First-principles data

MnScSi (P-62m, #189), (11-21) face by r2SCAN meta-GGA (remark: on the MnSi side of (11−21), next to Mn and Sc) → energy barrier for CH4 dissociation from the molecularly adsorbed state (r²SCAN) 0.95 eV, dissociative adsorption barrier of gas-phase CH4 (r2SCAN) 0.696 eV, final-state energy for CH4 dissociation onto adjacent sites (r2SCAN) -1.53 eV, ETS(CH4 dissociation, r²SCAN) 0.70 eV